PBEsol gives tetragonal palladium gold hydride PdAu3H (space group P4/mmm) a calculated energy gap of 0.00 eV.